When the (110) surface of 3C-SiC in F-43m (9.2 Å film, hydrogen-capped) is calculated with DFT (PBEsol), the surface energy γ relative to the bulk crystal and gas-phase H₂ is -0.044 J/m².

We ran DFT (PBE) on a (110) slab of zincblende SnGe (10.8 Å film, hydrogen-capped) (remark: doubtful: it includes the strain energy of another functional's geometry) and found that its surface energy γ relative to the bulk crystal and gas-phase H₂ is 0.402 J/m².

When a (001) slab of open-framework Si (Si24) (6.3 Å film, hydrogen-capped) is calculated with DFT (PBE) (remark: doubtful: it includes the strain energy of another functional's geometry), the surface energy γ relative to the bulk crystal and gas-phase H₂ is 0.071 J/m².

We ran DFT (PBE) on a (0001) slab of hexagonal-diamond Ge in P6₃/mmc, hexagonal (10.1 Å film, hydrogen-capped) and found that its surface energy γ relative to the bulk crystal and gas-phase H₂ is 0.282 J/m².

We ran PET-MAD-S 1.6 (machine-learned potential) on a (100) slab of orthorhombic SiGe in Ama2, orthorhombic (9.8 Å film, hydrogen-capped) and found that its surface energy γ relative to the bulk crystal and gas-phase H₂ is 0.324 J/m².